formula, system, functional, remark, (+2/0) charge transition level above the VBM of amorphous InGaZnO4 [eV]
an O vacancy near the interface of amorphous SiO2 on amorphous InGaZnO4, 1.5 Å into the amorphous SiO2 from interface 2, HISS, one site in one model; one charge is only metastable; includes a wider rearrangement of the stack; the carrier is trapped on other atoms nearby; an unsure charge correction; the same calculation in HSE06 missed its lab check, 4.76